Simulation summary

## AlRu2Ti3 (P4/mmm)
PBEsol results
elastic constant C33: 200.3 GPa
elastic constant C44: 101.4 GPa
Poisson's ratio (Hill average): 0.301
longitudinal speed of sound in a polycrystal: 6.405 km/s
transverse speed of sound in a polycrystal: 3.417 km/s
elastic Debye temperature: 464.7 K

## NiMn3Y2Si4 (P-4m2)
PBEsol results
elastic constant C33: 215.8 GPa
elastic constant C44: 102.2 GPa
largest spin moment on one atom: 2.018 μB
Poisson's ratio (Hill average): 0.266
longitudinal speed of sound in a polycrystal: 6.690 km/s
transverse speed of sound in a polycrystal: 3.780 km/s

## CoCN2 (cobalt carbodiimide) (P63/mmc)
r2SCAN results
elastic constant C33: 594.0 GPa
elastic constant C44: 50.94 GPa
Poisson's ratio (Hill average): 0.316
longitudinal speed of sound in a polycrystal: 7.739 km/s
transverse speed of sound in a polycrystal: 4.016 km/s
elastic Debye temperature: 647.0 K

## Sn2Rh2YMg (P-3m1)
PBEsol results
elastic constant C33: 120.8 GPa
elastic constant C44: 50.23 GPa
Poisson's ratio (Hill average): 0.305
longitudinal speed of sound in a polycrystal: 4.490 km/s
transverse speed of sound in a polycrystal: 2.379 km/s
elastic Debye temperature: 293.9 K

## Al2Ir3Nb (P4/mmm)
r2SCAN results
elastic constant C33: 425.0 GPa
elastic constant C44: 161.3 GPa
Poisson's ratio (Hill average): 0.268
longitudinal speed of sound in a polycrystal: 5.701 km/s
transverse speed of sound in a polycrystal: 3.212 km/s
elastic Debye temperature: 438.9 K

## GaZn2Ca (R-3m)
r2SCAN results
elastic constant C33: 66.23 GPa
elastic constant C44: 20.65 GPa
Poisson's ratio (Hill average): 0.281
longitudinal speed of sound in a polycrystal: 4.236 km/s
transverse speed of sound in a polycrystal: 2.339 km/s
elastic Debye temperature: 282.9 K

## BiSnCu (R-3m)
rVV10 results
elastic constant C33: 60.40 GPa
elastic constant C44: 16.47 GPa
Poisson's ratio (Hill average): 0.400
longitudinal speed of sound in a polycrystal: 2.878 km/s
transverse speed of sound in a polycrystal: 1.177 km/s
elastic Debye temperature: 134.5 K

## Sc5Sb4S (I4/m)
r2SCAN results
elastic constant C33: 167.9 GPa
elastic constant C44: 33.37 GPa
Poisson's ratio (Hill average): 0.245
longitudinal speed of sound in a polycrystal: 5.118 km/s
transverse speed of sound in a polycrystal: 2.975 km/s
elastic Debye temperature: 341.2 K

## La2SiO2 (I4/mmm)
HSE06 results
elastic constant C33: 94.97 GPa
elastic constant C44: 16.95 GPa
Poisson's ratio (Hill average): 0.279
longitudinal speed of sound in a polycrystal: 4.465 km/s
transverse speed of sound in a polycrystal: 2.473 km/s
elastic Debye temperature: 291.6 K

## Fe4MnV5 (P4/mmm)
rVV10 results
elastic constant C33: 295.0 GPa
elastic constant C44: 80.95 GPa
largest spin moment on one atom: 1.058 μB
magnetocrystalline anisotropy (positive for an easy axis): 0.001 meV/atom
magnetocrystalline anisotropy per volume (positive for an easy axis): 0.015 MJ/m³
orbital moment of the most magnetic element: 0.018 μB

## ZrSn2O4 (P42/mbc)
r2SCAN results
elastic constant C33: 176.9 GPa
elastic constant C44: 25.81 GPa
Poisson's ratio (Hill average): 0.359

## Y2ZnSiN4 (I-42m)
PBEsol results
elastic constant C33: 166.5 GPa
elastic constant C44: 18.80 GPa
Poisson's ratio (Hill average): 0.404
longitudinal speed of sound in a polycrystal: 5.881 km/s
transverse speed of sound in a polycrystal: 2.357 km/s
elastic Debye temperature: 330.7 K